Computed values

gas-phase ligand exchange between HfH(CH₃O)₃ and SiH₄ to form HfH₂(CH₃O)₂ and SiH₃OCH₃ / transition-state theory with Eckart tunneling on ωB97M-V//ωB97X-D3(BJ) (remark: not checked against measurements) / log10 of the reaction probability per collision (100 °C, high-pressure limit): -11.9 / log10 of the reaction probability per collision (200 °C, high-pressure limit): -9.8 / log10 of the reaction probability per collision (300 °C, high-pressure limit): -8.7 / log10 of the reaction probability per collision (400 °C, high-pressure limit): -8.0